Simulation summary

We ran r2SCAN+D4 on Rb2Cd2OSe2 (space group C2/m) (remark: doubtful: it includes the strain energy of another functional's geometry) and found that its formation energy per atom is -1.2 eV per atom.
When ordered Sn0.5Si0.125Ge0.375 (space group R3m) is calculated with DFT (LDA), the formation energy per atom is 0.1 eV per atom.
When Ti2NiSi (space group P4/mmm) is calculated with rev-vdW-DF2 (remark: doubtful: it includes the strain energy of another functional's geometry), the formation energy per atom is -0.5 eV per atom.
When ScAg2Si2 (space group I4/mmm) is calculated with DFT (r2SCAN), the formation energy per atom is -0.3 eV per atom.
We ran DFT-PBEsol on BaMgSbF (space group P4/nmm) and found that its formation energy per atom is -2.0 eV per atom.
When Ta2NbC2Si (space group I4mm) is calculated with DFT (r2SCAN), the formation energy per atom is -0.4 eV per atom.
We ran PET-OMAD-S (machine-learned potential) on In2Al2PSb3 (space group R3m) and found that its formation energy per atom is -0.1 eV per atom.
We ran SCAN on NbRuRhCu (space group Pmmm) and found that its formation energy per atom is -0.3 eV per atom.
We ran SCAN on CsY2TlSe4 (space group P-6m2) and found that its formation energy per atom is -1.8 eV per atom.
We ran TM on AgGa4AlS8 (space group P-42m) (remark: doubtful: the cell isn't fully relaxed) and found that its formation energy per atom is -0.7 eV per atom.
When La3Y3Zn3AlTl2 (space group Imm2) is calculated with DFT (r2SCAN), the formation energy per atom is -0.4 eV per atom.
We ran DFT (r2SCAN) on SrCaAuP (space group F-43m) and found that its formation energy per atom is -1.0 eV per atom.
When Al2SeSCl2 (space group P-1) is calculated with r2SCAN+D3(BJ)-ATM, the formation energy per atom is -1.4 eV per atom.
When YPb2BiO6 (space group C2/m) is calculated with r2SCAN+rVV10, the formation energy per atom is -1.9 eV per atom.
We ran RPA@r2SCAN on YCoC2 (space group Amm2) and found that its formation energy per atom is -0.4 eV per atom.
When AgCuAl6 (space group Fm-3m) is calculated with PET-OMAD-S (machine-learned potential), the formation energy per atom is 0.0 eV per atom.